[DFT-r2SCAN] Mn2Ru4Al3In3 in I4/mmm: N(E) within ~0.4 eV of EF = 0.445 states/eV per atom, DOS spin polarization near EF = -28.88 %, maximum local spin moment = 3.651 Bohr magnetons
[DFT-r2SCAN] Ti3SeS in Cmcm: min. optical phonon freq. at Γ (imag. as negative) = 92.95 cm^-1
[DFT-HSE06] CaTi₂Pt₂ in I4/mmm, no. 139: C33 = 168.6 GPa, C44 = 40.72 GPa, Poisson's ratio νH in the Hill approximation = 0.338, isotropic aggregate VP = 4.599 km/s, polycrystalline shear wave velocity = 2.277 km/s, Debye temperature from elastic constants = 280.4 K
[PET-MAD-S 1.6 (machine-learned potential)] RbSc₂F₇ in Cmmm, no. 65: G_VRH = 42.87 GPa, E_VRH = 109.4 GPa, Poisson's ratio νH in the Hill approximation = 0.276, isotropic aggregate VP = 6.222 km/s, polycrystalline shear wave velocity = 3.463 km/s, Debye temperature from elastic constants = 472.8 K
[LDA+U+SOC] Hf2PdAg in P4/mmm, on the lattice of Lu2PdAg: theoretical energy band gap = 0.00 eV
[r²SCAN+rVV10] 2H-tungsten(IV) telluride, +1.6% uniaxial strain along [0001]: min. optical phonon freq. at Γ (imag. as negative) = 19.24 cm^-1
[DFT-r2SCAN] Fr₂CsAuF₆ in Fm3̄m, no. 225 (remark: doubtful): min. optical phonon freq. at Γ (imag. as negative) = -266.7 cm^-1
[DFT-HSE06] AuRhIn₂ in P4/mmm, no. 123 (remark: without LO-TO splitting): ω_max(Γ) = 167 cm^-1
[DFT-r2SCAN] Ag₂Cu₃Al₂ in C2/m, no. 12, -3% uniaxial strain along [001], other dimensions held: average distance from each atom to its closest neighbor = 2.513 Å, shortest Al nearest-neighbour distance = 2.502 Å, maximum first-shell bond length around aluminum = 2.966 Å
[DFT (LDA)] Hf₂NiGa in P4/mmm, no. 123: formation energy = -0.44 eV atom⁻¹
[GAM] Ta₂CrCu in Fm3̄m, no. 225: min. optical phonon freq. at Γ (imag. as negative) = 152.4 cm^-1
[DFT-PBEsol] Sc₂GeTe in R3m, no. 160: isotropic aggregate VP = 4.759 km/s, polycrystalline shear wave velocity = 2.585 km/s, Debye temperature from elastic constants = 303.3 K
[vdW-DF3-opt1] BaSrAuGa in R3m, no. 160: theoretical energy band gap = 0.00 eV
[HSEsol] rock-salt sodium hydride: theoretical energy band gap = 4.72 eV
[MACE-MPA-0 (machine-learned potential)] TiAg₅ in P4/mmm, no. 123, on the lattice of HfAg5 (remark: without LO-TO splitting): ω_max(Γ) = 184 cm^-1
[LAK] Pb₅SnS₅Te in P3m1, no. 156, -3% biaxial strain in the (11-20) plane (remark: doubtful: so small a gap may close between the k-points): theoretical energy band gap = 0.04 eV